gas-phase ligand exchange between MoF₆ and SiH(CH₃)₃ to form MoHF₅ and SiF(CH₃)₃ by CCSD(T)//ωB97X-D3(BJ) (remark: not checked against measurements) -> reaction enthalpy ΔH_r (298 K) -45.0 kJ mol⁻¹
amorphous HfO₂ surface with an OH density of 6.7 nm⁻², reaction Hf(NMe2)4 → HfC8H24N4(H)* (in which the surface's O-H bond parts, with what it took from the surface in brackets; Hf(NMe2)4 = tetrakis(dimethylamido)hafnium) at a full inhibitor layer of ethanethiol (bound by EtSH + OH* → C2H5S* + H2O; 3.3 per nm²), 1.19 nm² supercell, gas pressure 10 Pa by transition-state theory on HSE06-D3(BJ)//r2SCAN+rVV10 (remark: not checked against measurements; an unconfirmed saddle; one patch of a glass that a learned potential made; the product can fall back, so it assumes a further step that takes 1 s; with estimated vibrations) -> log10 of the net rate per site in s⁻¹ at 150 °C, ignoring competing reactions -5.7, log10 of the net rate per site in s⁻¹ at 250 °C, ignoring competing reactions -8.6, log10 of the net rate per site in s⁻¹ at 350 °C, ignoring competing reactions -10.5
atomic F adsorbed on α-cristobalite SiO2(101) with 4.9 single silanols per nm², coverage of 0.61 nm⁻² by r2SCAN+rVV10 (remark: at best metastable, as a reacted form is lower in r2SCAN+rVV10; a bond of the surface opens) -> Bader net charge on the adsorbed molecule or its fragments -0.87 e, vacuum-level change caused by the adsorbate -0.06 eV, adsorbate magnetic moment, Hirshfeld spin analysis, magnitude 0.00 Bohr magnetons
a-InGaO (In:Ga = 1:2), O atom (bonded to 2 In and 2 Ga; 3.15 Å from the defect) at interstitial H (charge -1; as a hydroxyl; nearest metals Ga at 2.3 Å, Ga at 2.5 Å, In at 2.7 Å, Ga at 2.9 Å and In at 3.1 Å) by r²SCAN (remark: not checked against measurements; a learned potential made the glass; metals trap two of the electrons, and in HSE06 such forms are almost never as stable as charge +1; without the cell's charged background, about 0.2 eV higher per unit of positive charge; with the core hole its sign may differ) -> initial-state chemical shift of the O 1s binding energy from its mean in the defect-free film 0.06 eV, initial-state contribution to the O 1s binding energy shift, referenced to the same atom with no defect present -0.06 eV
InGaZnO₄ (P2/m), vacant Ga site, ordered cations, spin moment of 1 μB in the -2 charge state and 0 μB in the -3 charge state by HSE (remark: one charge is never the lowest (negative U); the same atoms are lower as another defect; the carrier changes its orbital on the way; from an extrapolated curve; such barriers missed their lab check, and real ones can be far lower) -> classical hole capture barrier at charge -3 from the configuration coordinate diagram 0.18 eV
amorphous InGaZnO_x (In/Ga/Zn molar ratio 4/2/3), In atom (bonded to 5 O at 2.07 to 2.28 Å), pristine structure from quench run 2 by r2SCAN with semicore states (remark: such values missed their lab check, which had only other elements; a learned potential made the glass) -> ¹¹⁵In C_Q -312 MHz
δ-Ni₂Si(100) slab in which one Si atom 0.6 Å below the Ni-terminated surface is replaced by B, crystal axes b, a, c in order of increasing length by r2SCAN+rVV10 on rescaled rev-vdW-DF2 geometries (remark: the same calculation in rev-vdW-DF2 missed its lab check on pure metals) -> segregation energy E_seg with respect to the same type of site at a depth of 3.5 Å (negative if this site is favoured) 0.27 eV
single H trapped at an O vacancy in amorphous Ga–Zn–O with an Ga:Zn cation ratio of 1:5, site mean by HSE (remark: a learned potential made the glass; not checked against measurements) -> lowest elementary-step barrier for H leaving a metal to become a hydroxyl, charge +1 1.37 eV, easiest single-hop barrier for hydrogen migration among the metal cations, charge state +1 1.51 eV
m-ZrO₂, complex formed by a F interstitial defect and a H interstitial defect, charge -1, spin 1/2, about C1 symmetry, nucleus: Zr with 7 O at 2.05 to 2.28 Å, 5.74 Å from the atom with the most spin by PBEsol on HSE06 geometries (remark: hardly checked against measurements for such a metal; this charge is never the stable one; much of the isotropic part may be the PAW potential's error; the isotropic part is numerically unsure by about 3 MHz; the orbital term is left out, and may be large; the isotropic part lacks core polarization) -> isotropic ⁹¹Zr HFCC -7.24 MHz
H-Si(111) surface with each top Si atom singly terminated, etch step (*Si)3Si• + BCl3(g) → (*Si)3SiCl + BCl2(g) (the dangling bond taking Cl from BCl3), 1.15 nm² surface cell by rev-vdW-DF2//r2SCAN+rVV10 (remark: not checked against measurements; a state is metallic, and so sensitive to the k-mesh) -> E_ads of the reactant (negative if bound) -0.69 eV
free-standing (0001)-cut membrane of corundum-structured Al₂O₃ (R3̄c) comprising 5 cationic layers, bare slab, Miller indices for a 4.8 × 4.8 × 13.0 Å cell by one-shot HSE06 on r2SCAN+rVV10 orbitals and geometries (remark: this method missed its lab check; the k-mesh can miss a band edge) -> IP (bulk VBM, average of both sides) 7.62 eV
the sublimation Zn2(C9H18NO)2(Et)2(s) → Zn2(C9H18NO)2(Et)2(g) (C9H18NO has SMILES CC1(C)CCCC(C)(C)N1[O-]), molecular crystal, space group C2/c, 2 formula units per primitive cell by r2SCAN-D4//rev-vdW-DF2 (remark: the same calculation in rev-vdW-DF2 missed its lab check on differences between like compounds) -> ΔE_sub (static, no vibrations) 129.2 kJ mol⁻¹, heat of sublimation at 298 K (approximated as static energy − 2RT) 124.2 kJ mol⁻¹, dispersion component (D4) of the static energy of sublimation 93.9 kJ mol⁻¹
4H-SiC (P63mc), Co on Si's site, on the hexagonal site of Si, net spin 3 μB at charge 0 and 4 μB at charge -1, in a metastable form at charge 0 by HSE (remark: the spin is unsure; from an extrapolated curve; such barriers missed their lab check, and real ones can be far lower) -> classical hole capture barrier at charge -1 from the configuration coordinate diagram 0.39 eV
Al(CH3)3 adsorbed on the bare Ag(111) surface, non-dissociative adsorption, θ = 0.87 nm⁻² by rev-vdW-DF2 -> shortest bond length between an Al atom of the adsorbate and an Ag atom of the surface 3.00 Å
GaAs (F4̄3m), tin on an arsenic site at an antiphase domain boundary lying on (110), after in-plane sliding from the ideal configuration, defect charge -1, with respect to the same defect in the bulk by HSE06 on r2SCAN geometries (VASP) (remark: not checked against measurements; the reference site may not be converged) -> site energy at 1.1 Å from the fault center with 1 As and 3 Ga neighbors -0.543 eV, site energy ΔE for 4-fold Ga coordination, 3.0 Å from the central plane of the planar defect 0.085 eV
rutile TiO₂ supercell (8 formula units) with 1 Al substituting for Ti and 1 F for O, most stable configuration found, (001)-oriented film, +2% in-plane biaxial strain, Cm symmetry, axes of the ideal rutile cell, a ≤ b by DFT-LDA (remark: the same calculation in PBEsol on the r2SCAN+rVV10 structure missed its lab check) -> ion-clamped dielectric constant in the a direction 6.16, b-axis optical permittivity 6.16, high-frequency dielectric constant along c 7.40